First-principles data

[RPBE//rev-vdW-DF2] reaction RuCl2(CO)3* → RuCl2(CO)2* + CO* on Ru/Si-terminated CsCl-type RuSi(110) precovered with 14.4 Si per nm², supercell area of 0.97 nm² (remark: the surface itself rearranges; the barrier may be too high, as the path starts above the reactants' lowest state; only an estimate, as no saddle converged): activation barrier relative to the adsorbed reactant = 1.24 eV
[r2SCAN+rVV10//rev-vdW-DF2] reaction TaH(Cp)* → TaH* + (Cp)* on N-terminated ε-TaN(10-11) (remark: the same calculation in rev-vdW-DF2 missed its lab check; a much lower path may exist; only an estimate, as no saddle converged): activation barrier relative to the adsorbed reactant = 2.33 eV
[RPBE//rev-vdW-DF2] the reaction CH3OH* → CH2OH* + H* on Ru(0001) precovered with 1.3 hfac per nm², 1.59 nm² cell, hfac: hexafluoroacetylacetonate: activation barrier relative to the adsorbed reactant = 0.99 eV, reverse Ea relative to isolated adsorbed products = 0.92 eV
[r2SCAN+rVV10//rev-vdW-DF2] scission of chemisorbed Ni(NO) into adsorbed Ni and adsorbed NO on Al-terminated Ni2Al3(10-11) (remark: the same calculation in rev-vdW-DF2 missed its lab check; a ligand is bound by another atom than usual): activation barrier relative to the adsorbed reactant = 0.30 eV
[rev-vdW-DF2] reaction Ir(EtCp)(chd)* → Ir(chd)* + (EtCp)* on Ir(211) precovered with 5.5 H per nm², 1.82 nm² cell, chd: 1,3-cyclohexadiene (remark: this method missed its lab check on clean surfaces' barriers; an adsorbate's ring lies on the surface, and has nearly left its metal): activation barrier relative to the adsorbed reactant = 0.17 eV
[optB88-vdW//rev-vdW-DF2] reaction Hf(NH3)Cp2Cl* → HfCp2Cl* + NH3* on Hf/N-terminated HfN(100) (remark: the same calculation in rev-vdW-DF2 missed its lab check): activation barrier relative to the adsorbed reactant = 0.42 eV
[optB88-vdW//rev-vdW-DF2] (CH3)3CNH2* → CH3C(CH2)(CH3)NH2* + H* on Mo(110) already carrying 2.9 × 10¹⁴ (CH3)3CN/cm², supercell area of 1.75 nm² (remark: the same calculation in rev-vdW-DF2 missed its lab check on clean surfaces' barriers): activation barrier relative to the adsorbed reactant = 0.91 eV, ETS relative to the gas-phase reactant = 0.33 eV
[r2SCAN+rVV10//rev-vdW-DF2] dissociation of adsorbed SiIOH into SiOH* and I* on Si-terminated Mo5Si3(110) (remark: the same calculation in rev-vdW-DF2 missed its lab check): activation barrier relative to the adsorbed reactant = 0.33 eV
[r2SCAN+rVV10//rev-vdW-DF2] the reaction CH2C(O)CHC(CH)O* → CH2CCHC(CH)O* + O* on Al/Ru-terminated RuAl(110) (remark: the same calculation in rev-vdW-DF2 missed its lab check; the slab's lower magnetic state isn't used): activation barrier relative to the adsorbed reactant = 0.80 eV
[optB88-vdW//rev-vdW-DF2] reaction SiH2I2* → SiH2I* + I* on Si-terminated CoSi2(111) precovered with 2.7 Me-amd per nm², 1.49 nm² cell, Me-amd: N,N'-dimethylacetamidinate (remark: the same calculation in rev-vdW-DF2 missed its lab check on clean surfaces' barriers; the layer has a lower arrangement that the search missed; the barrier may be too low, as DFT didn't follow the whole path): activation barrier relative to the adsorbed reactant = 0.28 eV, ETS relative to the gas-phase reactant = -0.60 eV
[r2SCAN+rVV10//rev-vdW-DF2] reaction Al(CH3CH(CH2)CH3)2(Me-amd)* → Al(CH3CH(CH2)CH3)(Me-amd)* + CH3CH(CH2)CH3* on Al-terminated NiAl(100), Me-amd: N,N'-dimethylacetamidinate (remark: the same calculation in rev-vdW-DF2 missed its lab check; the saddle is mainly another motion than the bond's breaking): activation barrier relative to the adsorbed reactant = 0.07 eV, ETS relative to the gas-phase reactant = -3.30 eV
[rev-vdW-DF2] the reaction SiH2I2* → SiH2I* + I* on Si-terminated tetragonal MoSi2(112) precovered with 6.5 Br per nm², 1.24 nm² cell (remark: this method missed its lab check on clean surfaces' barriers; the surface itself rearranges; the layer has a lower arrangement that the search missed; the barrier may be too high, as the path starts above the reactants' lowest state; the layer rearranges into a higher form than its reference, and a lower one may exist): activation barrier relative to the adsorbed reactant = 2.13 eV
[rev-vdW-DF2] SiHCl3(a) → SiCl3(a) + H(a) on Ti5Si3(0001)-Si/Ti (remark: this method missed its lab check; the program warned about an electronic state; it probably has a faster way to split): activation barrier relative to the adsorbed reactant = 0.30 eV, ETS relative to the gas-phase reactant = -2.32 eV
[r2SCAN+rVV10//rev-vdW-DF2] loss of the cyclo-CH2CH2CHCHCH2CHCHCH ligand from Pt(cyclo-CH2CH2CHCHCH2CHCHCH)(CH3)2* to the Pt(111) surface, leaving Pt(CH3)2* (remark: the same calculation in rev-vdW-DF2 missed its lab check; an adsorbate's ring lies on the surface, and has nearly left its metal): activation barrier relative to the adsorbed reactant = 0.72 eV
[optB88-vdW//rev-vdW-DF2] ScI3* → ScI2* + I* on Al/Sc-terminated Al3Sc(111) with 5.2 preadsorbed C2H5 per nm², supercell area of 1.16 nm² (remark: the same calculation in rev-vdW-DF2 missed its lab check on clean surfaces' barriers; the layer rearranges into a higher form than its reference, and a lower one may exist; getting through the layer probably has a higher barrier; only an estimate, as no saddle converged): activation barrier relative to the adsorbed reactant = 1.24 eV, ETS relative to the gas-phase reactant = -0.35 eV
[r2SCAN+rVV10//rev-vdW-DF2] the reaction Al(CH3)3Cl* → Al(CH3)3* + Cl* on Ni(111) (remark: the same calculation in rev-vdW-DF2 missed its lab check; a bond is so stretched that an adsorbate may be little more than its pieces; further bonds break past the saddle): activation barrier relative to the adsorbed reactant = 0.09 eV
[rev-vdW-DF2] reaction SiH* → H* + Si* on Si-terminated Mo3Si(110) precovered with 4.4 Cl per nm², supercell area of 1.35 nm² (remark: this method missed its lab check on clean surfaces' barriers): activation barrier relative to the adsorbed reactant = 0.44 eV, reverse Ea relative to isolated adsorbed products = 0.22 eV
[rev-vdW-DF2] SiH3–H bond-breaking step SiH4* → SiH3* + H* on Si-terminated t-WSi2(112) with 4.8 CH3 nm⁻² preadsorbed, supercell area of 1.24 nm² (remark: this method missed its lab check on clean surfaces' barriers; the saddle is mainly another motion than the bond's breaking): activation barrier relative to the adsorbed reactant = 0.76 eV, reverse Ea relative to isolated adsorbed products = 1.05 eV, ETS relative to the gas-phase reactant = 0.58 eV
[r2SCAN+rVV10//rev-vdW-DF2] dissociation of Mo(HBr)NBr2* into MoNBr2* and HBr* on Mo/N-terminated β-Mo2N(001) (remark: the same calculation in rev-vdW-DF2 missed its lab check; a bond is so stretched that an adsorbate may be little more than its pieces; the saddle has no imaginary mode on a rigid slab): activation barrier relative to the adsorbed reactant = 0.01 eV
[rev-vdW-DF2] the reaction Ni(tmeda)Cl2* → NiCl2* + tmeda* on Ni/Si-terminated NiSi(111) precovered with 2.6 Si per nm², 1.54 nm² cell, tmeda: tetramethylethylenediamine (remark: this method missed its lab check on clean surfaces' barriers; an adsorbed state may be short-lived; the saddle has no imaginary mode on a rigid slab; the surface itself rearranges; DFT didn't follow the whole path; further bonds break past the saddle): activation barrier relative to the adsorbed reactant = 0.64 eV
[rev-vdW-DF2] the reaction Pt(CH3)3(Cp)* → Pt(cyclo[CCHCHCHCH])(CH3)3* + H* on Si-terminated PtSi(011) (axes b < a < c) precovered with 3.8 N(CH3)2 per nm², 1.58 nm² cell (remark: this method missed its lab check on clean surfaces' barriers): activation barrier relative to the adsorbed reactant = 1.03 eV, ETS relative to the gas-phase reactant = 0.52 eV
[optB88-vdW//rev-vdW-DF2] reaction Rh(EtCp)(CO)2* → Rh(CO)2* + (EtCp)* on Rh(111) precovered with 5.7 NH per nm², supercell area of 1.57 nm² (remark: the same calculation in rev-vdW-DF2 missed its lab check on clean surfaces' barriers; DFT didn't follow the whole path): activation barrier relative to the adsorbed reactant = 1.51 eV, ETS relative to the gas-phase reactant = -1.02 eV, transition-state energy relative to that on the clean surface, both referenced to the gas phase = 2.02 eV
[optB88-vdW//rev-vdW-DF2] reaction Al(hfac)Cl* → AlCl* + hfac* on Al/Cu-terminated η2-CuAl(001) (axes b < c < a), hfac: hexafluoroacetylacetonate (remark: the same calculation in rev-vdW-DF2 missed its lab check; the saddle has no imaginary mode on a rigid slab; the barrier may be too low, as DFT didn't follow the whole path): activation barrier relative to the adsorbed reactant = 1.68 eV
[rev-vdW-DF2] reaction Ti(N(CH3)2)3(Cp)* → Ti(cyclo[CCHCHCHCH])(N(CH3)2)3* + H* on N/Ti-terminated TiN(100) (remark: this method missed its lab check): activation barrier relative to the adsorbed reactant = 0.91 eV